Calculated properties

Task: estimate the scalar-relativistic r2SCAN result for an isolated pair of neutral Cl and Ca atoms (lowest electronic state found, positive if the Ca end is positive).
Answer: μ(R = 0.45 Å) 5.09 D, μ(R = 0.5 Å) 4.00 D, μ(R = 0.6 Å) 1.94 D, μ(R = 0.7 Å) 1.18 D, μ(R = 0.8 Å) 0.97 D and μ(R = 0.9 Å) 0.98 D

Q: What does scalar-relativistic r2SCAN give for the C–Cr pair (neutral atoms, isolated) (lowest electronic state found, positive if the Cr end is positive)?
A: The μ(R = 1.4 Å) is 5.09 D.